First-principles data

NaTl3Cr2V2Cl12(1-10) slab (P1) by r2SCAN -> surface energy 0.1 J/m²
Li4Ag11Al (I4/mmm) by r2SCAN -> formation energy -0.1 eV per atom
PbHf(BO3)2 (R-3) by G0W0 with spin-orbit coupling -> calculated band gap 5.8 eV
YFeGe2 (P21/m), no spin by r2SCAN -> density 6.82 g/cm³, cohesive energy 4.57 eV/atom, states at Fermi level 0.348 per eV per atom
Eu3GaO (P4/mbm), (110) surface by r2SCAN -> surface energy 0.7 J/m²
KAgPaAsSe2 (Cmcm) by r2SCAN -> magnetic moment 0.0 μB per atom
Ti3W2B4C4 (R-3m) by PBEsol -> volume 9 Å³ per atom
Lu5W2N5 (I4/mmm) by r2SCAN -> volume 14 Å³ per atom
AgBi2Te4 (P-3m1) by RPBE (remark: on (0001)) -> double layer's capacitance in RPBE 10.2 μF/cm², potential of zero charge in RPBE 0.08 V
Hf3W3N (Fd-3m) by r2SCAN -> shear modulus 97 GPa, Young's modulus 254 GPa
Na6Sr4TaSbO12 (F222) by HSE06 -> calculated least direct gap 4.84 eV, calculated band gap with spin-orbit coupling 4.77 eV
TcP (P2_13), no spin by r2SCAN -> density 7.78 g/cm³, cohesive energy 5.43 eV/atom